Simulation summary

wurtzite AlN (P6$_{3}$mc, #186), Zr–Ca defect pair (ZrAl–CaAl), charge +1, spin 1/2, about C1 symmetry, nucleus: N with 3 Al at 1.90 to 1.94 Å and 1 Ca at 2.19 Å, with the most spin; HSE06; ¹⁴N Fermi contact hyperfine constant 24.7 MHz; axial part b of the ¹⁴N hyperfine interaction (A∥ = a$_{iso}$ + 2b) 35.7 MHz; e²Qq/h (¹⁴N) 4.99 MHz; EFG asymmetry parameter η 0.02; atomic spin population (Voronoi partitioning) 0.748 electrons; net s-electron spin within the atom's projector augmented-wave sphere 0.018 electrons
β-Si3N4 (P63/m), interstitial Ir, charge +1, spin 1, about S6 symmetry, nucleus: N with 3 Si at 1.76 Å and 1 Ir at 2.46 Å, 2.46 Å from the atom with the most spin, mean of 6 alike; DD-PBE0 on HSE06 geometries; ¹⁴N Fermi contact hyperfine constant 9.28 MHz; axial part b of the ¹⁴N hyperfine interaction (A∥ = a$_{iso}$ + 2b) 1.99 MHz; e²Qq/h (¹⁴N) -1.15 MHz; atomic spin population (Voronoi partitioning) 0.070 electrons
wurtzite GaN, Sn–Cd defect pair (SnGa–CdGa), charge +1, spin 1/2, about Cs symmetry, nucleus: N with 3 Ga at 1.95 Å and 1 Cd at 2.25 Å, with the most spin; r2SCAN on HSE06 geometries (remark: in a test radical the isotropic part was over 25% off the all-electron value); ¹⁴N Fermi contact hyperfine constant 24.7 MHz; axial part b of the ¹⁴N hyperfine interaction (A∥ = a$_{iso}$ + 2b) 18.4 MHz
c-BN, Mg–Mg defect pair (MgB–MgB), charge -1, spin 1/2, about C2v symmetry, nucleus: N with 4 B at 1.55 to 1.57 Å, 5.15 Å from the atom with the most spin, mean of 2 alike; HSE06; ¹⁴N Fermi contact hyperfine constant 1.43 MHz; axial part b of the ¹⁴N hyperfine interaction (A∥ = a$_{iso}$ + 2b) 0.79 MHz; e²Qq/h (¹⁴N) -0.28 MHz; EFG asymmetry parameter η 0.03; atomic spin population (Voronoi partitioning) 0.011 electrons; net s-electron spin within the atom's projector augmented-wave sphere 0.001 electrons